First-principles data

MgSn$_{2}$GeO$_{4}$ (space group Pm, #6) was studied in PBEsol0, where its calculated E$_{g}$ (direct) equals 3.547 eV. Within HSE06@PBE, CsICl$_{2}$(11-20) surface (space group R-3m, #166) (slab thickness = 12.0 Å) is found to have a calculated E$_{g}$ (direct) of 3.452 eV.